{"compound": "CHCHCHC* → C2H2* + CHC* on the Si/Ti-terminated C54-TiSi2(131) surface, indexed with a < b < c", "method": "r²SCAN+rVV10//rev-vdW-DF2", "remark": "the same calculation in rev-vdW-DF2 missed its lab check", "activation barrier from the adsorbed reactant [eV]": 1.94}
{"compound": "amorphous In-Zn-O with In:Zn = 5:1", "system": "In atom (bonded to 6 O; 3.77 Å from the defect) (the higher in coupling of 2 such) at an O vacancy holding two H (charge 0; as two H on metals; the missing O was bonded to 2 In and 1 Zn; nearest metals Zn at 2.0 Å, In at 2.2 Å, In at 2.5 Å, Zn at 2.7 Å and In at 3.5 Å)", "method": "HSE06 on r²SCAN geometries", "remark": "such values missed their lab check, which had only other elements; a learned potential made the glass; includes a lasting rearrangement of the glass", "quadrupole coupling C_Q of ¹¹⁵In [MHz]": 282}
{"compound": "bare a-HfO2", "system": "ligand transfer O* + BF3 → O-BF2* + F*, which hands F to a top Hf atom (originally bonded to 5 O), surface unit cell of 1.19 nm²", "method": "RPBE//r²SCAN+rVV10", "remark": "not checked against measurements; a ligand has nearly transferred in the adsorbed state; one patch of a glass that a learned potential made", "adsorption energy before reaction (negative if bound) [eV]": -1.29}
{"compound": "sphalerite-structure GaN:(Ca,Sn) with 4.17 at.% Ca and 4.17 at.% Sn relative to all cations", "system": "zero external stress, random alloy modelled by one Ga44Ca2Sn2N48 SQS", "method": "r²SCAN+rVV10", "effective coordination number of Ga": 4.0, "mean bond length of Ga [Å]": 1.949, "effective coordination number of Sn": 4.0, "mean bond length of Sn [Å]": 2.054, "effective coordination number of Ca": 4.0, "mean bond length of Ca [Å]": 2.223}
{"compound": "amorphous Ga-Zn-O with Ga:Zn = 2:1", "system": "Ga atom (bonded to 4 O; 3.56 Å from the defect) at interstitial H (charge -1; as H on metal; nearest metals Ga at 1.5 Å, Zn at 2.4 Å, Ga at 2.5 Å, Ga at 2.9 Å and Ga at 3.3 Å)", "method": "HSE06 on r²SCAN geometries", "remark": "such values missed their lab check; a learned potential made the glass; usually not the lowest form at this charge; the sign means little, as η is near 1", "quadrupole coupling C_Q of ⁷¹Ga [MHz]": -14.2}
{"compound": "h-BN", "space_group": "P63/mmc", "system": "Mg on B's site next to Mg on B's site, at the measured lattice, charge -1, spin 1/2, about C1 symmetry, nucleus: N with 2 B at 1.40 Å and 1 Mg at 1.94 Å, 2.73 Å from the atom with the most spin", "method": "r²SCAN on HSE06 geometries", "remark": "this charge is never the stable one; in a test radical the isotropic part was over 25% off the all-electron value", "isotropic ¹⁴N hyperfine coupling a [MHz]": 15.6, "axial ¹⁴N hyperfine coupling b (A∥ = a + 2b) [MHz]": 3.41}
{"compound": "beta-gallia", "space_group": "C2/m", "system": "Ga-site Li next to an O vacancy defect, charge +2, spin 1, on the Ga site with 4 O at a mean 1.84 Å and the O site with 3 Ga at a mean 1.91 Å, about Cs symmetry", "method": "DD-PBE0 on HSE06 geometries", "net spin on all the Ga atoms [electrons]": -0.04, "net spin on all the Li atoms [electrons]": -0.01, "net spin on all the O atoms [electrons]": 2.05}
{"compound": "anatase TiO2 with 1 Be for Ti and 1 W for Ti in 16 formula units", "system": "lowest arrangement found, stress-free, space group P1", "method": "HSE06 on r²SCAN+rVV10 geometries", "remark": "not checked against measurements", "theoretical band gap [eV]": 3.59}
{"compound": "amorphous In-Ga-O with In:Ga = 1:2", "system": "O atom (bonded to 2 In and 2 Ga; 2.64 Å from the defect) at an O vacancy (charge +2; the missing O was bonded to 3 In and 1 Ga; nearest metals In at 2.3 Å, In at 2.3 Å, Ga at 2.5 Å, In at 2.9 Å and Ga at 3.6 Å)", "method": "HSE06 on r²SCAN geometries", "remark": "such values missed their lab check; a learned potential made the glass; includes a lasting rearrangement of the glass", "quadrupole coupling C_Q of ¹⁷O [MHz]": 0.87}
{"compound": "clean m-ZrO2(-111)", "system": "F atom (bonded to S, and to Zr of the surface) of intact adsorbed SF6, areal coverage of 0.75 per square nanometer", "method": "PBEsol ΔSCF on r²SCAN+rVV10 geometries", "remark": "its lab check passed, but had no case like this; less sure, as electrons probably drifted into a level that the hole pulls down", "core-level F 1s binding energy (from the vacuum level of the adsorbate-free surface, calibrated to one measured line) [eV]": 693.89}
{"compound": "a-GeS2", "system": "reaction S-S + H2O → S-OH + H-S of one molecule with one S-S bond, one 2.06 Å target bond screened for a low TS, attacked S coordinated by 1 S and 1 Ge, leaving S coordinated by 1 S and 1 Ge at 106° to the bond", "method": "r²SCAN+rVV10", "remark": "a learned potential made the glass", "zero-point correction to the energy of the molecule beside the bond before it reacts (relative to the free gas and the empty glass) [eV]": 0.08, "zero-point correction to the reaction energy (from the free gas and the empty glass) [eV]": 0.02}
{"compound": "clean bixbyite In2O3(111) surface", "system": "surface O atom (bonded to N of the adsorbate; 1.7 Å above the adsorbate-free surface's top heavy atom) beside reacted NF3 (split into NO (with O from the slab, on O) and 3 × F (on In)), areal coverage of 0.56 per square nanometer", "method": "r²SCAN on r²SCAN+rVV10 geometries", "remark": "other products may be lower; less sure, as electrons probably drifted into a level that the hole pulls down", "Bader charge of O (with the core hole, counting its charge) [e]": -0.43}
{"compound": "unbroken, regular Si-O bond in the vicinity of the a-HfO2-on-a-SiO2 interface (model no. 2)", "system": "0.7 Å into the amorphous SiO2 from interface 1, total charge 0, reaction: Si-O + H2 → Si-H + H-O", "method": "r²SCAN+rVV10", "remark": "one path at one site in one model; an end point may not be fully relaxed; may include a change elsewhere in the stack; not checked against measurements", "forward barrier [eV]": 2.67, "reverse barrier [eV]": 0.63, "reaction energy (final less initial state) [eV]": 2.04}
{"compound": "NiCp(NO) adsorbed on Ni-terminated δ-Ni2Si(100) (axes b < a < c) precovered with 22.9 Ni per nm²", "system": "1.05 nm² cell", "method": "rev-vdW-DF2", "N-O bond length within the adsorbate [Å]": 1.22}
{"compound": "amorphous InGaZnO_x (In/Ga/Zn molar ratio 1/2/1)", "system": "O atom (bonded to 1 In, 2 Ga and 1 Zn; 3.84 Å from the defect) at an O vacancy (charge +2; the missing O was bonded to 1 In and 2 Zn; nearest metals Zn at 2.0 Å, In at 2.0 Å, Zn at 2.1 Å, Ga at 3.5 Å and In at 3.7 Å)", "method": "HSE06 on r²SCAN geometries", "remark": "such values missed their lab check; a learned potential made the glass; includes a lasting rearrangement of the glass", "quadrupole coupling C_Q of ¹⁷O [MHz]": -2.91}
{"compound": "β-Si3N4", "space_group": "P63/m", "system": "Tc on Si's site, net spin 2 μB at charge -5 and 1 μB at charge -6", "method": "DFT-HSE06", "remark": "an unsure charge correction; such barriers missed their lab check, and real ones can be far lower", "classical capture barrier from the configuration-coordinate curves (electron capture at charge -5) [eV]": 0.11, "Marcus capture barrier (electron capture at charge -5) [eV]": 0.11}
{"compound": "AlGa3P4", "space_group": "P-43m", "system": "interstitial W atom, alloy with an ordered atomic arrangement", "method": "DFT-HSE06", "remark": "a lower state may be missing; a charge may not be stable; this method missed its lab check", "highest stable charge [e]": 3}
{"compound": "lone Mg ad-atom on Pd(100)", "method": "transition-state theory on RPBE with PBEsol's prefactor", "remark": "the same calculation in r2SCAN+rVV10 missed its lab check on barriers; the slab's magnetism may be an artefact", "rate per path of hopping in the easiest direction (25 °C) [s⁻¹]": 220, "rate per path of hopping in the easiest direction (100 °C) [s⁻¹]": 27000, "rate per path of hopping in the easiest direction (250 °C) [s⁻¹]": 6.4e+06, "rate per path of hopping in the easiest direction (400 °C) [s⁻¹]": 1.3e+08}
{"compound": "GaF3(01-12) plus one GaF3 unit", "system": "reaction Ga(NMe2)* + F* + HNMe2(g) → Ga(NMe2)2* + HF(g) at the added Ga atom (originally bonded to 6 F), surface unit cell of 2.01 nm²", "method": "rev-vdW-DF2//r²SCAN+rVV10", "remark": "not checked against measurements; a state may be metastable", "reaction energy of the ligand's uptake [eV]": -0.36}
{"compound": "bare GaAs(111)A(2×2) slab", "system": "reaction GaCl3(g) → GaCl2* + Cl* (dissociative adsorption; GaCl2 goes to the As atom and Cl to the Ga atom) at two bonded surface atoms (bare Ga and bare As), surface cell area 1.66 nm²", "method": "ωB97M-V//r²SCAN+rVV10", "remark": "r2SCAN+rVV10 missed its lab check on barriers; other bonds change too", "reverse barrier [eV]": 0.74}
{"compound": "Si–N bond cleavage by F⁻ in the silicon nitride cluster model SiF3-NHSi(OH)3 in aqueous solution", "system": "3 extra explicit H2O, [etchant] = 1 M, associative pathway", "method": "LC-ωPBE-D3(BJ)/SMD//B3LYP-D4", "remark": "this method missed its lab check", "Gibbs energy of the third intermediate relative to the separated reactants (adduct, 25 °C) [kJ/mol]": -55.2, "Gibbs energy of the fourth transition state relative to the separated reactants (Si-N breaks, 25 °C) [kJ/mol]": -32.2, "Gibbs energy of the product complex relative to the separated reactants (25 °C) [kJ/mol]": -48.0}
{"compound": "4H-silicon carbide", "system": "C-site Cl next to Si-site Ti, 4H polytype, charge +2, spin 1/2, on the quasi-cubic site of C and the quasi-cubic site of Si, about Cs symmetry, nucleus: Cl with 3 Si at 2.28 to 2.31 Å and 1 Ti at 2.42 Å, part of the defect, 2.42 Å from the atom with the most spin", "method": "DFT-HSE06", "remark": "rough, as it's sensitive to the k-mesh; the isotropic part lacks core polarization; in a test radical the isotropic part was over 25% off the all-electron value", "isotropic ³⁵Cl hyperfine coupling a [MHz]": -7.40, "axial ³⁵Cl hyperfine coupling b (A∥ = a + 2b) [MHz]": -0.41}
{"compound": "perovskite SrZrO3 with 1 N_O and 1 F_O substitutions in 8 formula units", "system": "lowest-energy configuration found, zero stress, space group P1, pseudocubic axes with a ≤ b ≤ c", "method": "PBEsol on r²SCAN+rVV10 geometries", "remark": "not checked against measurements", "mean Born effective charge of F along a [e]": -1.25, "mean Born effective charge of F along b [e]": -1.28, "mean Born effective charge of F along c [e]": -2.77}
{"compound": "commensurately grown Si0.5Ge0.5 on the (001) surface of silicon", "system": "Ge atom (bonded to 4 Si at 2.40 to 2.60 Å; 3.6 Å from the defect's centre; 0.9 Å into the Si0.5Ge0.5 from the interface) at a Si vacancy (charge -2; 3.5 Å into the Si0.5Ge0.5 from the interface) in a stack", "method": "HSE06 ΔSCF", "remark": "atoms' shifts narrowly missed their lab check; one small model of the interface", "core-level Ge 2p binding-energy shift (relative to the mean line inside the Si0.5Ge0.5 without the defect) [eV]": -0.83}
{"compound": "polar o-phase (Pca21) Hf0.5Zr0.5O2 (100) film with 6 layers of metal ions and vacuum on both sides", "system": "polar axis c, alternating Hf and Zr cation planes, 1×2 surface supercell, unpassivated, 2 Ga_Hf + 1 V_O per 51 Å² cell, dopants in the middle layers", "method": "PBEsol on r²SCAN+rVV10 geometries", "remark": "not checked against measurements; the doped film is only metastable; its sign can depend on which middle layer the dopants took", "change on doping in the vacuum-level step (face with the higher vacuum level before doping minus face with the lower vacuum level before doping) [eV]": 0.62}
{"compound": "amorphous InGaZnO_x (In/Ga/Zn molar ratio 2/1/3)", "system": "O atom (bonded to 2 In and 2 Zn; 3.10 Å from the defect) at an O vacancy holding one H (charge +1; as H on metal; the missing O was bonded to 1 Ga and 3 Zn; nearest metals Zn at 1.8 Å, Zn at 2.0 Å, Zn at 2.3 Å, Ga at 2.9 Å and Zn at 3.4 Å)", "method": "HSE06 on r²SCAN geometries", "remark": "such values missed their lab check; a learned potential made the glass", "quadrupole coupling C_Q of ¹⁷O [MHz]": 3.24}
{"compound": "zinc-blende gallium(III) phosphide", "system": "Ga-site Hf, charge 0, spin 1/2, about D2 symmetry, nucleus: P with 3 Ga at 2.35 to 2.36 Å and 1 Hf at 2.49 Å, 2.49 Å from the atom with the most spin, mean of 4 alike", "method": "r²SCAN on HSE06 geometries", "net spin on the atom (in its Voronoi cell) [electrons]": 0.032}
{"compound": "gas-phase proton-transfer reaction TiCl2F2 + HF → TiClF3 + HCl", "method": "transition-state theory with Eckart tunneling on ωB97M-V//ωB97X-D3(BJ)", "remark": "this method missed its lab check on rates", "log10 of the reaction probability per collision (100 °C, high-pressure limit)": -7.4, "log10 of the reaction probability per collision (200 °C, high-pressure limit)": -6.7, "log10 of the reaction probability per collision (300 °C, high-pressure limit)": -6.2, "log10 of the reaction probability per collision (400 °C, high-pressure limit)": -5.9}
{"compound": "dissociation of adsorbed CCCHCC into adsorbed CCCCC and H on Al/Co-terminated CoAl(110) with 3.3 preadsorbed I atoms per nm²", "system": "0.91 nm² surface supercell", "method": "rev-vdW-DF2", "remark": "this method missed its lab check on clean surfaces' barriers", "activation barrier from the adsorbed reactant [eV]": 2.21, "reverse activation barrier from the separately adsorbed products [eV]": 1.58, "energy of the transition state less that on the clean surface, both relative to the gas [eV]": 1.42}
{"compound": "clean AlAs(001)-c(4×4)β", "system": "reaction SiH4(g) → SiH3* + H* (dissociative adsorption) at the two atoms of one dimer (bare As and bare As), the dimer is the middle one of its block, 1.28 nm² cell", "method": "HSE06-D3(BJ)//r²SCAN+rVV10", "remark": "its k-points omit Γ, so the gap may be too wide", "theoretical gap of the thin slab with its surface states (before the step) [eV]": 1.63, "highest occupied level of the slab (before the step, relative to vacuum) [eV]": -5.55, "lowest unoccupied level of the slab (before the step, relative to vacuum) [eV]": -3.92, "theoretical gap of the thin slab with its surface states (at the transition state) [eV]": 1.52}
{"compound": "reaction Ru(C2H5)Cp(CO)2* + O* → Ru(C2H5)Cp(CO)* + CO2* on Ru(10-15) precovered with 5.9 O per nm²", "system": "1.69 nm² surface supercell", "method": "optB88-vdW//rev-vdW-DF2", "remark": "the same calculation in rev-vdW-DF2 missed its lab check on clean surfaces' barriers; the layer rearranges into a higher form than its reference, and a lower one may exist; the barrier may be far too high, as the path may not begin at the reactant's lowest pose; the search may have missed a lower arrangement of the layer; the barrier may be too low, as DFT didn't follow the whole path; DFT didn't follow the whole path", "activation barrier from the separately adsorbed reactants [eV]": 1.32}
{"compound": "the gas-phase oxidative addition Cu(hfac) + H2O → CuH(hfac)(OH)", "system": "hfac: hexafluoroacetylacetonate", "method": "PW6B95-D3(BJ)//ωB97X-D3(BJ)", "remark": "the same calculation in ωB97M-V missed its lab check on transition metals' reaction enthalpies; a species has a lower, rearranged form", "reaction enthalpy at 298 K [kJ/mol]": 119.6}